CCSD(T) with measured sublimation enthalpies gives the reaction Cu(P(CH3)3)Cp(g) + 25/2 O3(g) → Cu(s) + P(CH3)3(g) + 5 CO2(g) + 25/2 O2(g) + 5/2 H2O(g) an enthalpy of reaction at 298 K of -47.17 eV.
ωB97M-V with measured sublimation enthalpies predicts that the reaction Ni(Me-amd)2(g) + 8 N2O(g) → Ni(s) + 4 CO2(g) + 4 HCN(g) + 7 H2(g) + 8 N2(g) (Me-amd: N,N'-dimethylacetamidinate) (remark: this method missed its lab check) has an enthalpy of reaction at 298 K of -19.05 eV.